Calculated properties

ordered Na₀.₇₅Li₀.₂₅H (space group Pm3̄m, no. 221) was studied in DFT (PBE) (remark: doubtful: the cell and its end members may not have kept one structure), where its energy of mixing from NaH and LiH in the Fm-3m structure equals 43.76 meV/atom.